Simulation summary

Compound; Symmetry; Theory; Result
Hf6ZrTiN2; I4/mmm; r²SCAN; "lattice constant a 6.332 Å; lattice constant c 8.944 Å; density 11.46 g/cm³; mean distance to the nearest neighbour 2.423 Å"
K2TlPO4; Imm2; GGA-PBEsol; median energy of the optical transitions 8.519 eV